Simulation summary

Measurements on CdSe (P63mc) find a band gap of 1.8 eV (0 K). HSE06 hybrid DFT gives CdSe [Pmmn, no. 59] a computed largest energy gap near the Fermi level of 1.580 eV and a computed E$_{LUMO}$ − E$_{HOMO}$ of 1.580 eV.